First-principles data

crystal, space group, theory, remark, reciprocal of the direction-averaged inverse hole effective mass [m_e]
Mg4SnSiO8, F-43m, DFT (PBEsol), doubtful, 3.402